Simulation summary

[HSE06] RbLiSb2O6 [P-31m]: enthalpy of formation = -1.67 eV/atom
[PBE] gadolinium platinum silicide (GdPt2Si2) [P4/nmm]: enthalpy of formation = -1.09 eV/atom